Calculated properties

| Crystal | Symmetry | Case | Theory | Young's modulus (at small strain) [GPa] |
|---|---|---|---|---|
| cubic KTO | Pm-3m, #221 | cubic perovskite structure, stretched along [110] with the remaining stresses relaxed to zero | r2SCAN meta-GGA | 304 |
| Al3Sc | Pm-3m | L12 structure, in tension along [221], other stresses relaxed | r2SCAN meta-GGA | 199 |